According to DFT (LDA), orthorhombic ordered Ga0.5Al0.5P (space group Pmc21) has an electron effective mass m* of 0.30 mₑ. At the DFT-PBEsol level, In2AlGaO6 (space group P-6m2) (1 + 1 superlattice) shows an electron effective mass m* of 0.23 mₑ. According to DFT-PBE, orthorhombic CsO (space group Immm) has an electron effective mass m* of 0.50 mₑ. According to DFT-PBE, In3AlAs2P2 (space group Pmm2) (2 + 2 superlattice) has an electron effective mass m* of 0.04 mₑ. According to DFT-PBE, orthorhombic InAlGaN3 (space group Pmm2) (1:1 superlattice) has an electron effective mass m* of 0.15 mₑ. According to DFT-PBE, BaSrTi2O6 (space group P4mm) (1 + 1 superlattice) has an electron effective mass m* of 0.64 mₑ. According to DFT-PBEsol, layered perovskite Li2SrTa2O7 (space group I4/mmm) has an electron effective mass m* of 0.41 mₑ. At the DFT-PBEsol level, tetragonal TaNbO4F2 (space group P4/mmm) (1:1 superlattice) (remark: doubtful) shows an electron effective mass m* of 0.51 mₑ. According to rev-vdW-DF2, PdBrCl (space group P2/c) (2 + 2 superlattice) has an electron effective mass m* of 0.68 mₑ. At the DFT-r2SCAN level, rock-salt AgCl shows an electron effective mass m* of 0.29 mₑ. Measurements on it find an electron mass of 0.43 m_e. At the DFT-PBE level, monoclinic In2Al2As3Sb (space group C2) shows an electron effective mass m* of 0.06 mₑ. According to DFT-r2SCAN, tetragonal CsRbSn2Br6 (space group P4/mmm) (1:1 superlattice) has an electron effective mass m* of 0.14 mₑ. At the vdW-DF-cx level, BaPbHfSnO6 (space group P4mm) (1 + 1 superlattice) shows an electron effective mass m* of 0.40 mₑ. According to PBEsol+D3(BJ), rhombohedral ordered KCl0.5Br0.5 (space group R-3m) has an electron effective mass m* of 0.39 mₑ. According to DFT (LDA), tetragonal ordered SrSe0.5S0.5 (space group P4/mmm) (1:1 superlattice) (remark: doubtful) has an electron effective mass m* of 0.40 mₑ. At the DFT-PBE level, Pb3CdSe2S2 (space group R-3m) (4 + 4 superlattice) shows an electron effective mass m* of 0.15 mₑ.